{"compound": "Na2MgZrS4", "space_group": "P2/m", "method": "SevenNet-l3i5 (machine-learned potential)", "bulk modulus [GPa]": 50}
{"compound": "InAlPAs", "space_group": "R3m", "system": "-1% equibiaxial strain in (0001)", "method": "r2SCAN meta-GGA", "lowest zone-center optical phonon frequency (negative if imaginary) [1/cm]": 64.32, "lattice thermal conductivity at 300 K, averaged over x, y and z [W m-1 K-1]": 39.32, "κL perpendicular to c at 300 K [W m-1 K-1]": 41.37, "lattice thermal conductivity in the c direction at 300 K [W m-1 K-1]": 35.21, "mean κ_lat of the monoisotopic crystal at T = 300 K [W m-1 K-1]": 39.42}
{"compound": "fluorite-type PtSn2", "space_group": "Fm-3m", "experimental value": "a = 6.425 Å (fluorite type)", "method": "r2SCAN meta-GGA", "unit-cell parameter a [Å]": 6.477, "density ρ [g/cc]": 10.57, "avg. NN distance rNN [Å]": 2.804}
{"compound": "Al₃N₂As", "space_group": "P3m1", "method": "PET-OMAD-S (machine-learned potential)", "remark": "without LO-TO splitting", "highest optical phonon frequency at Γ [1/cm]": 684}
{"compound": "Al₅PAs₃Sb", "space_group": "Imm2", "method": "SCAN+rVV10", "formation enthalpy [eV per atom]": -0.50}
{"compound": "CuAlTe₂", "space_group": "R3m", "system": "+4.5% strain along the [11̄00] axis, no transverse cell relaxation", "method": "PET-OMAD-S (machine-learned potential)", "lowest zone-center optical phonon frequency (negative if imaginary) [1/cm]": 39.43}
{"compound": "MoNi₃", "space_group": "Pm3̄n", "method": "DFT (PBEsol)", "formation enthalpy [eV per atom]": -0.06}
{"compound": "Cu₂TiP₂", "space_group": "P3̄m1", "method": "TPSS", "density of states N(E) averaged over approximately EF ± 0.2 eV [states/eV per atom]": 0.208}
{"compound": "Ru₄CuAl₅", "space_group": "P6̄m2", "method": "HSE06 hybrid DFT", "V/N [Å³ per atom]": 13.7}
{"compound": "Cd₃TiRh₄", "space_group": "P4/mmm", "method": "DFT (PBEsol)", "lowest zone-center optical phonon frequency (negative if imaginary) [1/cm]": 63.75}
{"compound": "HfPdGe", "space_group": "P63mc", "method": "r2SCAN meta-GGA", "density of states N(E) averaged over approximately EF ± 0.2 eV [states/eV per atom]": 0.248, "intraband plasma frequency ωp (isotropic average) [eV]": 2.116, "basal-plane Drude plasma energy ħω_p [eV]": 2.299, "Drude plasma frequency for light polarized along c [eV]": 1.695, "orientation-averaged ρλ product [10⁻¹⁶ Ω m²]": 45.34, "ab-plane ρ × λ [10⁻¹⁶ Ω m²]": 45.99}
{"compound": "C15 NbCo₂", "space_group": "Fd3̄m", "system": "+3% equibiaxial strain in (001)", "method": "r2SCAN meta-GGA", "density of states N(E) averaged over approximately EF ± 0.2 eV [states/eV per atom]": 1.567, "strain energy Es [meV/atom]": 27.32, "average of the two in-plane principal stresses (tension taken as positive) [GPa]": 11.06}
{"compound": "RbPtO₆Cl", "space_group": "P312", "method": "r2SCAN+D3(BJ)-ATM", "formation enthalpy [eV per atom]": -0.27}
{"compound": "Ni₂SiO₄ spinel", "method": "vdW-DF", "magnetic moment per atom [μB per atom]": 0.57}
{"compound": "FeAu2Sb", "space_group": "I4/mmm", "method": "HSE12s", "remark": "not the ground state", "magnetic moment per atom [μB per atom]": 0.92}
{"compound": "Ga₄Al₃Sb₇", "space_group": "R3m", "method": "DFT-LDA", "computed E_gap [eV]": 0.25}
{"compound": "Ba₃Hf₃Sb₅P", "space_group": "Cm", "method": "DFT (PBEsol)", "bulk modulus [GPa]": 57}
{"compound": "W₃Mo₂Ru", "space_group": "P4/mmm", "method": "DFT (PBEsol)", "remark": "without LO-TO splitting", "highest optical phonon frequency at Γ [1/cm]": 251}
{"compound": "Hf2RhAu3", "space_group": "P4mm", "system": "-0.5% uniaxial strain along [110]", "method": "r2SCAN meta-GGA", "computed E_gap [eV]": 0.00}
{"compound": "chalcopyrite CuAlS₂", "space_group": "I4̄2d", "system": "(110) biaxial strain, ε∥ = +3%, ε⊥ = 0", "method": "HSE06 hybrid DFT", "avg. NN distance rNN [Å]": 2.312, "minimum first-shell distance around Al [Å]": 2.290, "longest center-to-vertex distance in the Al coordination polyhedron [Å]": 2.302}
{"compound": "InSn₃", "space_group": "I4/mmm", "method": "DFT (PBEsol)", "remark": "doubtful", "density of states N(E) averaged over approximately EF ± 0.2 eV [states/eV per atom]": 0.438}
{"compound": "Mg₃NiPd₂", "space_group": "P4/mmm", "method": "r2SCAN meta-GGA", "computed E_gap [eV]": 0.00}
{"compound": "Y₂HfN₂", "space_group": "C2/m", "method": "optB88-vdW", "density of states N(E) averaged over approximately EF ± 0.4 eV [states/eV per atom]": 0.600}
{"compound": "Ti₂SiPTe₂", "space_group": "P4̄m2", "system": "lattice parameters set to Hf₂SiPTe₂ values", "method": "HSE06+D3(BJ)", "computed E_gap [eV]": 0.00}